DFT results

compound, symmetry, theory, electron effective mass m* [m_e]
triclinic AlAs5B2Ga2, "P1, #1", DFT-r2SCAN, 0.33